First-principles data

DFT (PBE) predicts that SbSeI (antimony selenide iodide) (No. 62) has an enthalpy of formation of -0.33 eV per atom. In experiments on it, the formation enthalpy is -22.3 kcal/mol (vapour pressure measurement). optB86b-vdW gives BaRhSi (No. 129) an enthalpy of formation of -0.76 eV per atom.